First-principles data

TiTaCo4Pt2 (Pmm2) by BEEF-vdW → formation enthalpy -0.4 eV per atom